First-principles data

* cubic SrTiO3 in Pm-3m, Re on Ti's site: r²SCAN shortest Re–O separation, defect charge -3 2.00 Å, Δr(Re) from the lattice site, q = -3 0.00 Å